First-principles data

SCAN predicts that fcc Ca (+3% uniaxial deformation along [111]) has a density of states within about 0.2 eV of the Fermi level of 1.157 states/eV per atom, a mean Fermi velocity of 4.557 10⁵ m/s, a Drude plasma energy (mean over directions) of 4.735 eV, a Drude plasma energy (in the basal plane) of 4.798 eV, a Drude plasma energy (along c) of 4.606 eV and a resistivity times mean free path, ρλ (mean over directions) of 12.31 10⁻¹⁶ Ω m². rMS-RPBEl gives Hf6N2O [P-31m] a density of states within about 0.2 eV of the Fermi level of 0.597 states/eV per atom. r2SCAN+rVV10 gives Sr2Zn2In2Al3Ga [C2] a density of states within about 0.2 eV of the Fermi level of 0.248 states/eV per atom. DFT-LDA gives L12 MnNi3 [Pm-3m] (+1% uniaxial deformation along [110]) a density of states within about 0.2 eV of the Fermi level of 1.069 states/eV per atom, a mean Fermi velocity of 2.544 10⁵ m/s, a spin polarisation near the Fermi level of 0.77 % and a largest spin moment on one atom of 3.402 μB. As measured, unstrained MnNi3 (Pm-3m) has an ordered moment of 3.18 μB (for Mn, ordered alloy, average Mn moment). TM predicts that CrB-type NiB (-4.5% [010] uniaxial strain, lateral dimensions fixed) has a density of states within about 0.2 eV of the Fermi level of 0.275 states/eV per atom, a mean Fermi velocity of 4.598 10⁵ m/s, an energy relative to the unstrained cell of 30.50 meV/atom and a uniaxial stress, positive in tension of -28.77 GPa. HSE06 hybrid DFT predicts that Sc2GaSi2 [P4/mbm] has a density of states within about 0.2 eV of the Fermi level of 0.264 states/eV per atom, a shear modulus (Hill average) of 70.79 GPa, a Young's modulus (Hill average) of 172.4 GPa, an elastic constant C11 of 166.7 GPa, an elastic constant C12 of 78.08 GPa and an elastic constant C13 of 58.82 GPa. rSCAN predicts that VAu4 [I4/mmm] ((001)-plane biaxial strain: +1.5%) has a density of states within about 0.2 eV of the Fermi level of 0.631 states/eV per atom. EV93 predicts that Hf2CrMn2Fe [C2/m] (remark: doubtful) has a density of states within about 0.2 eV of the Fermi level of 0.736 states/eV per atom, a spin polarisation near the Fermi level of 15.52 % and a largest spin moment on one atom of 2.157 μB. HISS predicts that Mn6InGaC2 [Fm-3m] (+1% uniaxial strain along [001]) has a density of states within about 0.2 eV of the Fermi level of 0.120 states/eV per atom, a spin polarisation near the Fermi level of 77.66 %, a largest spin moment on one atom of 4.020 μB, an energy relative to the unstrained cell of 0.895 meV/atom and a uniaxial stress, positive in tension of 1.864 GPa. SOGGA gives Y2Ni2Sn [Immm] a density of states within about 0.2 eV of the Fermi level of 0.746 states/eV per atom, a Drude plasma energy (mean over directions) of 3.625 eV and a resistivity times mean free path, ρλ (mean over directions) of 15.15 10⁻¹⁶ Ω m². SCAN+rVV10 gives AuMgCuZn [F-43m] (constrained to the AuAgCuZn lattice) a density of states within about 0.2 eV of the Fermi level of 0.251 states/eV per atom and a mean Fermi velocity of 12.97 10⁵ m/s. HSE06 hybrid DFT predicts that Au3Li [P4/mmm] has a density of states within about 0.2 eV of the Fermi level of 0.207 states/eV per atom.